{"formula": "initially bare α-quartz SiO2(0001), closed by siloxane bridges, then modified (added HCl: 0.7 per nm²)", "case": "recoil ejection of SiCl from the surface, kick along the outward normal to the group SiCl as a whole, which has 3 Si-O bonds to the surface and whose Si lies 1.94 Å below the highest atom, 1.44 nm² cell at 0 K", "xc": "DFT-r2SCAN", "mean length of its Si-O bonds to the surface (before the kick) [Å]": 1.61, "Si-Cl bond length within the group (before the kick) [Å]": 2.01, "total Bader charge of the group (before the kick) [e]": 2.43, "Bader charge of the kicked Si (before the kick) [e]": 3.17, "mean Bader charge of the O bonded to it (before the kick) [e]": -1.61}